DFT results

RhAg8 (I4/mmm), (100) surface, 8.5 Å film by PBEsol (remark: doubtful) -> DOS within ~0.2 eV of E_F 0.307 states/eV per atom
(001)-oriented orthorhombic HfTa5W6 surface (Immm), 13.7 Å film by r2SCAN -> work function Φ 4.90 eV
beta-SrCN2 (R-3m), (11-20) surface, 3.9 Å film by r2SCAN -> electron affinity (EA) 1.43 eV
YHf4Ru5 (P4/mmm), (110) surface, 9.1 Å film by PBEsol -> work function Φ 4.27 eV
(10-10)-oriented hexagonal YCoGa surface (P-62m), 17.9 Å film by BLYP -> theoretical band gap 0.00 eV
triclinic Ag2AlAsS4 (P1), phosphorus at the arsenic position, 1 in 4 by optB88-vdW (remark: doubtful: it includes the strain energy of another functional's geometry) -> substitutional energy 0.15 eV
tetragonal SrMg2H6 (P4/mmm), antimony at the magnesium position, 1 in 8 by r2SCAN -> average distance from the impurity site to the 6 nearest atoms 2.440 angstrom, change in average atomic volume 2.298 %
tetragonal AgCu9 (P4/m) by r²SCAN+D3(BJ) (remark: doubtful: it includes the strain energy of another functional's geometry) -> ΔE_f 0.05 eV atom⁻¹
monoclinic MnRh2Pd6 (C2/m) by PBEsol (remark: not the ground state) -> magnetic moment 0.39 μB/atom
hexagonal Zr4GaC2P (P-6m2), zinc at the gallium position, 1 in 4 by r2SCAN -> substitutional energy 1.02 eV
cubic NbW3 (Fm-3m) by r2SCAN -> cell parameter a 6.390 angstrom
tetragonal Ag2HgGeSe4 (I-42m) by HSE06 -> theoretical band gap 0.51 eV
KCaAs (P4/nmm), (100) surface, 10.1 Å film by PBEsol -> theoretical band gap 1.00 eV
tetragonal spinel ZnV2O4, bismuth at the vanadium position, 1 in 8 by HSE06 (remark: doubtful: it includes the strain energy of another functional's geometry) -> substitutional energy 6.92 eV
tetragonal HfTiSb (P4/nmm), neutral vacant titanium site, 24-atom cell, from the pure elements by LDA (remark: doubtful: it includes the strain energy of another functional's geometry) -> E_f 1.75 eV
monoclinic Sc8RuPtPd4Zn2 (C2/m) by PBEsol -> bulk elastic modulus 118 GPa